{"formula": "SrBiO3", "sg": "#146", "xc": "hybrid DFT (HSE06)", "remark": "doubtful", "conduction-band effective mass [m₀]": 3.95}
{"formula": "Cs2CdAsH", "sg": "#11", "xc": "DFT-LDA", "conduction-band effective mass [m₀]": 0.34}
{"formula": "CaIn2Te2S2", "sg": "#5", "xc": "DFT (r2SCAN)", "conduction-band effective mass [m₀]": 0.43}
{"formula": "Zn2PAt", "sg": "#122", "xc": "DFT (PBEsol)", "conduction-band effective mass [m₀]": 0.09}
{"formula": "SnAu2F8", "sg": "#2", "xc": "rVV10", "remark": "doubtful", "conduction-band effective mass [m₀]": 4.32}
{"formula": "Cs2MgCdSbAs", "sg": "#24", "xc": "DFT (r2SCAN)", "conduction-band effective mass [m₀]": 0.20}
{"formula": "Pb8Mg2TeS5Se4", "sg": "Amm2", "xc": "DFT (PBEsol)", "conduction-band effective mass [m₀]": 0.21}
{"formula": "KPdH", "sg": "#63", "xc": "DFT-LDA", "conduction-band effective mass [m₀]": 0.46}
{"formula": "FrRbK2Br4", "sg": "#10", "xc": "DFT (r2SCAN)", "conduction-band effective mass [m₀]": 0.38}
{"formula": "MgCd2Hf3N6", "sg": "#157", "xc": "hybrid DFT (HSE06)", "conduction-band effective mass [m₀]": 0.30}
{"formula": "Ba4TeSeH4", "sg": "#65", "xc": "GLLB-SC", "conduction-band effective mass [m₀]": 0.49}
{"formula": "ordered MoS1.2Se0.8", "sg": "#8", "xc": "HSE06+D3(BJ)", "remark": "doubtful", "conduction-band effective mass [m₀]": 0.62}
{"formula": "Sr2CaO3", "sg": "#164", "xc": "DFT (PBEsol)", "conduction-band effective mass [m₀]": 0.52}
{"formula": "Rb2PdH2", "sg": "#139", "xc": "DFT (PBEsol)", "conduction-band effective mass [m₀]": 0.32}
{"formula": "CsRbBr2F2", "sg": "Cmcm", "xc": "r2SCAN+D4", "conduction-band effective mass [m₀]": 1.41}
{"formula": "ordered RbCl0.8I0.2", "sg": "#12", "xc": "mTASK", "remark": "doubtful", "conduction-band effective mass [m₀]": 0.47}